DFT results

We ran r2SCAN+rVV10 on a •C≡Si_3 centre near the polar-face 4H-SiC/SiO₂ interface (0.8 Å into the 4H-SiC from interface 2, the C face, (000-1), of 4H-SiC against SiO2, total charge 0, reaction: C-H + HF → C-F + H2) (remark: one path at one site in one model; not checked against measurements) and found that its initial-state energy EIS referenced to the isolated neutral passivated dangling bond and HF(g) is -0.40 eV, its transition-state energy relative to the isolated neutral passivated site and gas-phase HF is 4.80 eV, its E_final − [E(isolated neutral passivated site) + E(HF, gas)] is 1.79 eV and its asymptotic reaction energy (separated reactants to separated products) is 1.81 eV.
When an O₂Si-back-bonded Si dangling bond near the SiO₂/Si(110) interface (1.4 Å into the amorphous SiO2 from interface 1, total charge 0, reaction: Si-H + HF → Si-F + H2) is calculated with r2SCAN+rVV10 (remark: one path at one site in one model; not checked against measurements), the initial-state energy EIS referenced to the isolated neutral passivated dangling bond and HF(g) is -0.53 eV, the transition-state energy relative to the isolated neutral passivated site and gas-phase HF is 0.92 eV and the asymptotic reaction energy (separated reactants to separated products) is -1.58 eV.
When a Si dangling bond (backed by three O) near the interface of SiO2 on Si0.75Ge0.25(001) strained to Si (3.6 Å into the amorphous SiO2 from interface 2, total charge 0, reaction: Si-H + HF → Si-F + H2) is calculated with DFT (r2SCAN) (remark: one path at one site in one model; not checked against measurements), the initial-state energy EIS referenced to the isolated neutral passivated dangling bond and HF(g) is -0.45 eV, the transition-state energy relative to the isolated neutral passivated site and gas-phase HF is 1.16 eV and the asymptotic reaction energy (separated reactants to separated products) is -1.48 eV.
When a Si DB backed by three N atoms near the interface of Si₃N₄ with the polar faces of GaN (1.0 Å into the amorphous Si3N4 from interface 2, the N face, (000-1), of GaN against Si3N4, total charge 0, reaction: Si-H + HF → Si-F + H2) is calculated with RPBE (remark: one path at one site in one model; not checked against measurements), the initial-state energy EIS referenced to the isolated neutral passivated dangling bond and HF(g) is 0.07 eV, the transition-state energy relative to the isolated neutral passivated site and gas-phase HF is 1.95 eV, the E_final − [E(isolated neutral passivated site) + E(HF, gas)] is 0.44 eV and the asymptotic reaction energy (separated reactants to separated products) is -1.09 eV.